Calculated properties

## Zr$_3$GeSi in C2/m, No. 12, tin substitutional on silicon (SnSi), 1 in every 6 substituted
r2SCAN meta-GGA results
electronic DOS in a window of about ±0.4 eV centered on the Fermi energy: 0.685 states/eV per atom